First-principles data

Calculations on Ba2TiSnO6 (P4/mmm) with DFT (LDA) yield a ΔEf of -3.10 eV atom⁻¹. Calculations on monoclinic Ti4Ni4GeSi3 (Pm, #6) with DFT (PBEsol) yield a ΔEf of -0.87 eV atom⁻¹. Calculations on monoclinic NbHf2Te3SSe2 (Cm, #8) with rVV10 (remark: without LO-TO splitting) yield a highest-frequency Γ mode without LO–TO splitting of 297 cm⁻¹. Calculations on Nb2TaSiGe5 (C2) (-1.2% biaxial strain in the (001) plane) with hybrid DFT (HSE06) yield a strain energy of 5.538 meV atom⁻¹ and a mean biaxial stress (tension positive) of -4.854 GPa. Calculations on CsScMnCl6 (P312) with HSE06+BSE yield an exciton binding energy (lowest direct state) of 1.688 eV, a lowest bright exciton energy of 3.346 eV and a refractive index n at 589 nm with electron-hole interaction of 1.731. With DFT (LDA), we obtain for tetragonal U2Ir2Sn (P4/mbm, #127) (remark: doubtful: it includes the strain energy of another functional's geometry) a ΔEf of -0.38 eV atom⁻¹. Calculations on antiperovskite La3InN (Pm-3m, #221) ((001)-plane biaxial strain: +1.5%) with DFT (PBEsol) (remark: without LO-TO splitting) yield a highest-frequency Γ mode without LO–TO splitting of 327 cm⁻¹. With DFT (r2SCAN), we obtain for orthorhombic Ag2CuSnTe4 (Aem2, #39) an atomic volume of 30.9 Å^3/atom.